Calculated properties

ilmenite-type MnVO₃ [No. 2] was studied in r²SCAN+U, where its formation energy equals -2.33 eV per atom.

MgCu2 [Fd-3m] was studied in r²SCAN, where its formation energy equals -0.13 eV per atom. In experiments on MgCu2 (Fd-3m), the formation enthalpy is -35.1 kJ/mol, or -0.121 eV/atom (cubic, 298 K).

LaRuGe₃ [No. 107] was studied in GGA-PBEsol, where its formation energy equals -0.67 eV per atom.

MgIn2S4 [P-3m1] was studied in HSE, where its calculated band gap equals 2.03 eV.

Within vdW-DF-cx, Li₄PdPt₃H₄ [No. 99] is found to have a volume of 9.6 Å³ per atom.

Within r²SCAN+D4, AuI [No. 141] is found to have a hole mass in the heaviest direction of 0.83 mₑ, a density-of-states mass of the holes of 1.29 mₑ, a holes' distance to the next band at their edge of 0.00 eV and a holes' least distance to the next band, among the states near their edge of 0.00 eV.

PbSiO₄ [No. 141] was studied in DD-r²SCANH with spin-orbit coupling, where its excess of the least direct gap over the band gap by DD-r2SCANH equals 0.00 eV.

Within PBEsol, quasi-harmonic to first order, Sr₇Ag₃ [No. 186] is found to have a mean linear thermal expansion at 300 K by PBEsol of 19.8 10⁻⁶/K, a mean Grüneisen parameter at 300 K by PBEsol of 1.10 and a thermal pressure coefficient at 300 K by PBEsol of 1.19 MPa/K.

Cs₂VOF₅ [No. 8] was studied in an independent-particle absorption spectrum (r²SCAN, shifted to HSE06's gap), where its electronic permittivity by independent particles equals 2.71, its Abbe number equals 38.0 and its calculated height of the onset of absorption above the band gap equals 0.07 eV.

Within r²SCAN+rVV10, AcSbO [No. 129] is found to have a formation energy of -2.45 eV per atom.

ZnBe4S5 [I-4] (temperature: 900, bands: hse06, carriers: holes, doping: 19) was studied in phonons at Γ and the response to a field (r²SCAN), where its static permittivity, as AMSET was given it equals 7.5 and its polar phonon's effective energy equals 65 meV.

Within r²SCAN+rVV10, K₂Ga₂As₂O₇ [No. 166] is found to have a magnetic moment of 0.00 μB per atom.